DFT results

- wurtzite AlN (P63mc), Hf on Al's site next to interstitial N, charge +1, spin 1/2, about C1 symmetry, nucleus: Al with 4 N at 1.86 to 1.89 Å, 5.21 Å from the atom with the most spin: r2SCAN on HSE06 geometries quadrupole coupling constant CQ(²⁷Al) 2.31 MHz, spin density integrated over the atom's Voronoi cell 0.004 electrons
- α-aluminum(III) oxide (R-3c, no. 167), Rh_i, charge +1, spin 1, about S6 symmetry, nucleus: Al with 6 O at 1.83 to 1.98 Å, 3.7 Å from the atom with the most spin, mean of 6 alike: r2SCAN on HSE06 geometries quadrupole coupling constant CQ(²⁷Al) -3.59 MHz, spin density integrated over the atom's Voronoi cell 0.003 electrons